Calculated properties

TlSe-type InGaTe₂ by r2SCAN+rVV10 → Drude plasma frequency for E ∥ a 0.66 eV, plasma frequency for light polarized along b 0.66 eV, plasma frequency along the c axis 0.39 eV, free-carrier plasma frequency along the direction where it is highest 0.66 eV
Bi₂InTe₄ in R-3m, No. 166 by r2SCAN+rVV10 → Drude plasma frequency for E ∥ a 2.48 eV, plasma frequency for light polarized along b 2.48 eV, plasma frequency along the c axis 2.70 eV, free-carrier plasma frequency along the direction where it is highest 2.70 eV
In3Te2Se2 in R-3m by r2SCAN+rVV10 → Drude plasma frequency for E ∥ a 3.90 eV, plasma frequency for light polarized along b 3.90 eV, plasma frequency along the c axis 1.35 eV, free-carrier plasma frequency along the direction where it is highest 3.90 eV
Ca4Se3 in R-3m by r2SCAN+rVV10 → Drude plasma frequency for E ∥ a 1.23 eV, plasma frequency for light polarized along b 1.23 eV, plasma frequency along the c axis 0.59 eV, free-carrier plasma frequency along the direction where it is highest 1.23 eV
AuBi₂ in Pa-3, No. 205 by r2SCAN+rVV10 → Drude plasma frequency for E ∥ a 4.94 eV, plasma frequency for light polarized along b 4.94 eV, plasma frequency along the c axis 4.94 eV, free-carrier plasma frequency along the direction where it is highest 4.94 eV
Pt₂InTe₃ in P-3m1, No. 164 by r2SCAN+rVV10 → Drude plasma frequency for E ∥ a 3.23 eV, plasma frequency for light polarized along b 3.23 eV, plasma frequency along the c axis 2.46 eV, free-carrier plasma frequency along the direction where it is highest 3.23 eV
Th₄Si₃S in I4/mmm, No. 139 by r2SCAN+rVV10 → Drude plasma frequency for E ∥ a 3.53 eV, plasma frequency for light polarized along b 3.53 eV, plasma frequency along the c axis 2.94 eV, free-carrier plasma frequency along the direction where it is highest 3.53 eV
Sr₂Au₂Sn in Immm, No. 71 by r2SCAN+rVV10 → Drude plasma frequency for E ∥ a 3.99 eV, plasma frequency for light polarized along b 4.55 eV, plasma frequency along the c axis 1.87 eV, free-carrier plasma frequency along the direction where it is highest 4.55 eV
Ta2S3 in P21/m by r2SCAN+rVV10 → Drude plasma frequency for E ∥ a 1.66 eV, plasma frequency for light polarized along b 3.24 eV, plasma frequency along the c axis 1.70 eV, free-carrier plasma frequency along the direction where it is highest 3.24 eV
TlIn₄ in I4/m, No. 87 by r2SCAN+rVV10 → Drude plasma frequency for E ∥ a 8.87 eV, plasma frequency for light polarized along b 8.87 eV, plasma frequency along the c axis 8.80 eV, free-carrier plasma frequency along the direction where it is highest 8.87 eV
rock-salt tin carbide by r2SCAN+rVV10 → Drude plasma frequency for E ∥ a 6.53 eV, plasma frequency for light polarized along b 6.53 eV, plasma frequency along the c axis 6.53 eV, free-carrier plasma frequency along the direction where it is highest 6.53 eV
LiZn3Se4 in I-42m by r2SCAN+rVV10 → Drude plasma frequency for E ∥ a 2.88 eV, plasma frequency for light polarized along b 2.88 eV, plasma frequency along the c axis 2.89 eV, free-carrier plasma frequency along the direction where it is highest 2.89 eV